Simulation summary

- MgRuO4, (001) film, about 10 Å thick (on the ordered crystal's own axes), with S for the outermost O: HSE06 (remark: doubtful) E_vac − E_CBM 5.59 eV
- HfSn2S3Se3, sheet: HISS ionisation energy 6.94 eV
- IrNi4Zn5 (110) surface (P4/mmm), 6.2 Å film: PBEsol theoretical bandgap energy 0.00 eV
- RbNaTlBi (11-20) surface (R3m), 5.3 Å film: r2SCAN ionisation energy 2.45 eV
- Ga6Te5Se, Sn(Ga) defect (site 2 of 6) in a sheet, 1 in 18: r2SCAN a-axis length 4.116 Å, length of lattice vector b 23.39 Å, height difference Δz between the highest and lowest atoms 5.327 Å, doped-site bond distance d_avg, averaged over the 4 nearest neighbours 2.772 Å, per-atom area change ΔA/A0 1.633 %
- RbCuZnS2 (Cmme): AM05 (remark: doubtful: it includes the strain energy of another functional's geometry) E_f -0.70 eV/atom
- Fr2SnI4 (I4/mmm): HISS+SOC theoretical bandgap energy 1.24 eV
- CaNiCN (P4/nmm): PBEsol DOS within ~0.2 eV of EF 0.306 states/eV per atom, GH 82.43 GPa, aggregate Young's modulus Y (VRH) 210.6 GPa, elastic modulus C11 238.5 GPa, elastic modulus C12 156.0 GPa, elastic modulus C13 77.76 GPa
- W2TiMoTe8 (P-6m2), neutral V(Te) defect (site 4 of 4), 36-atom cell, from the pure elements: HSE06 (remark: doubtful: it includes the strain energy of another functional's geometry) defect formation enthalpy ΔHf 0.41 eV
- MgZn6Se5Te2 (R3m), neutral Zn vacancy (site 2 of 6), 42-atom cell, from the pure elements: SevenNet-l3i5+D3(BJ) (machine-learned potential) defect formation enthalpy ΔHf 1.35 eV
- BaMg2PNO8 (P3): HSE06 cell volume per atom 14.3 Å3/atom
- ilmenite-type CaSnO3, Lu(Ca) defect, 1 in 8: WC (remark: doubtful: it includes the strain energy of another functional's geometry) ΔE_sub -0.18 eV
- Sr2MnTeO6 (I4/m): PBEsol+DMFT (remark: not the ground state) theoretical bandgap energy 2.15 eV
- MgHf2In3 (110) surface (P4/mmm), 4.4 Å film: r2SCAN work function Φ 3.99 eV
- CoFCl (P21/m), sheet, 2 layers: mTASK ionisation energy 6.40 eV
- Mg2Co3Ga (R-3m), neutral Co vacancy, 24-atom cell: PBEsol+DMFT largest paramagnetic-state d-shell local moment at long times 0.857 μ_B, largest instantaneous d-shell magnetic moment 1.549 μ_B